First-principles data

IrCuAl [F-43m] by PBEsol → volume 15 Å³/atom
AsO<sub>4</sub>Ta [Pmn2<sub>1</sub>, No. 31] by rSCAN (remark: doubtful: it includes the strain energy of another functional's geometry) → formation energy -2.2 eV/atom